PBEsol (partly with r²SCAN force constants) + T-matrix and Boltzmann transport gives substitutional P on the Si site in β-silicon nitride (1E20 defects/cm3 of charge -1, P shifted off its lattice site (interstitial-like, adjacent vacancy), no phonon scattering by carriers, direction-averaged) (remark: the same calculation in r2SCAN missed its lab check on dopants that give free carriers; the defect's scattering is probably a little low; this method makes the pure crystal's conductivity far too high) an added thermal resistivity at 300 K of 4.7 m K/kW.